{"compound": "decomposition of SiH3Cl* into SiH3* and Cl* over Si-terminated C54 TiSi2(111) with C6H6 preadsorbed at 1.7 × 10¹⁴ cm⁻²", "system": "slab area 1.82 × 10⁻¹⁴ cm² per cell", "method": "r²SCAN+rVV10//rev-vdW-DF2", "remark": "the same calculation in rev-vdW-DF2 missed its lab check on clean surfaces' barriers; a pose with a barely broken bond is lower; an adsorbed state may be short-lived; only an estimate, as no saddle converged", "Ea from the adsorbed reactant [eV]": 0.23}